Crystal, Space group, Case, Functional, Result
Ag4Ca5F24Mg5, P2_1/c, -, r2SCAN+rVV10, net moment 0.00 μB per atom
B4Nb2Ti(010) surface, Immm, -, r2SCAN, work function 4.04 eV
brannerite-type MgO6V2, -, -, r2SCAN+U+rVV10, density 3.77 g/cm³; energy above competing phases -9 meV/atom
Fe9H9NO38Si13, P1, -, r2SCAN+U+rVV10, exfoliation energy 7.8 meV/Å²; exfoliation energy without the dispersion term 1.7 meV/Å²
Li4MgGe2TeSe6, Cc, -, r2SCAN, volume 25.0 Å³ per atom
Ho2O3, C2/m, (20-1) surface, r2SCAN, surface energy 0.97 J/m²
Ba4Cs2CuGe5Si24Zn4, I-4, -, r2SCAN, energy of formation -0.20 eV per atom
As31Ge8IrSi8Zn16, P1, -, r2SCANh, energy of formation -0.25 eV per atom